LiBe2NOF6 (P3121) by r²SCAN+D3 -> magnetization M 0.00 μB per atom